Computed values

a-InGaZnO (In:Ga:Zn = 5:1:6), Zn atom (bonded to 4 O; 3.21 Å from the defect) at interstitial H (charge -1; as H on metal; nearest metals Zn at 1.7 Å, Zn at 1.8 Å, Zn at 2.9 Å, Zn at 2.9 Å and In at 3.1 Å) by LAK on r2SCAN geometries (remark: such values missed their lab check; a learned potential made the glass; usually not the lowest form at this charge) => ⁶⁷Zn quadrupole coupling C_Q (eQV_zz/h) 24.0 MHz
aminated (001)-oriented monoclinic HfO2 with surface densities of 3.8 nm⁻² for bridging NH2 and 3.8 nm⁻² for bridging OH, surface Hf atom (bonded to 5 O, and to F of the adsorbate; 1.4 Å below the adsorbate-free surface's top heavy atom) beside reacted WF6 (split into F5H2NW (with NH2 from the slab, on Hf and O) and F (on Hf)), adsorption density 0.95 nm⁻² by PBEsol ΔSCF on r2SCAN+rVV10 geometries (remark: its lab check passed, but had no case like this; the surface is metastable, as it has a lower form; its calibration, in a metal, may not carry over; other products may be lower; less sure for a transition metal in a compound) => Hf 4f7/2 BE (vs. E_vac of the adsorbate-free surface, one-point calibration to experiment) 20.44 eV